First-principles data

Cr on Al's site in wurtzite AlN [P63mc] (charge 0, spin 3/2, about Cs symmetry, nucleus: Al with 4 N at 1.85 to 1.90 Å, 3.15 Å from the atom with the most spin, mean of 2 alike) was studied in DFT-HSE06, where its aluminum-27 nuclear quadrupole coupling eQV_zz/h equals 1.97 MHz, its asymmetry parameter of the electric-field-gradient (EFG) tensor equals 0.89, its atomic spin population (Voronoi partitioning) equals 0.014 electrons, its PAW-sphere s spin population of the atom equals 0.002 electrons, its p-projected spin magnetization within the atom's PAW sphere equals 0.003 electrons and its d-projected spin magnetization within the atom's PAW sphere equals 0.003 electrons. The Si_Al–O_i center in alpha-Al2O3 [R-3c] (charge 0, spin 1/2, about C1 symmetry, nucleus: Al with 6 O at 1.83 to 2.06 Å, 2.31 Å from the atom with the most spin) was studied in DD-PBE0 on HSE06 geometries (remark: this charge is never the stable one), where its aluminum-27 nuclear quadrupole coupling eQV_zz/h equals 4.63 MHz and its atomic spin population (Voronoi partitioning) equals -0.009 electrons.